When monoclinic AuIrMn₃Mo₃ (Pm, No. 6) is calculated with PET-OMat-S (machine-learned potential), the lowest optical phonon at the zone centre (negative if imaginary) is 77.64 cm⁻¹.
We ran SevenNet-0 (machine-learned potential) on orthorhombic AlB₂In₃Sb₆ (C222, No. 21) (remark: doubtful: it relaxed to a cell whose proportions differ from the given one's by over 8%) and found that its lowest optical phonon at the zone centre (negative if imaginary) is 37.77 cm⁻¹.
When cubic Al₃Cr (Pm3̄m, No. 221) is calculated with DFT (r2SCAN), the lowest optical phonon at the zone centre (negative if imaginary) is 238.7 cm⁻¹.
We ran DFT (PBE) on orthorhombic TaTi (Cmmm, No. 65) and found that its lowest optical phonon at the zone centre (negative if imaginary) is 22.00 cm⁻¹.
We ran DFT (PBEsol) on anatase titanium dioxide (I4₁/amd, No. 141) and found that its lowest optical phonon at the zone centre (negative if imaginary) is 132.2 cm⁻¹.
We ran GFN1-xTB (tight binding) on ZrSi5N8 (Pm) and found that its lowest optical phonon at the zone centre (negative if imaginary) is 64.81 cm⁻¹.
We ran MACE-MPA-0 (machine-learned potential) on orthorhombic GeOTi₂ (Cmmm, No. 65) (remark: doubtful: it relaxed to a cell whose proportions differ from the given one's by over 8%) and found that its lowest optical phonon at the zone centre (negative if imaginary) is -85.34 cm⁻¹.
When Hg2SeS (P-4m2) (-1.2% biaxial strain in the (100) plane) is calculated with SevenNet-l3i5 (machine-learned potential), the lowest optical phonon at the zone centre (negative if imaginary) is 16.99 cm⁻¹.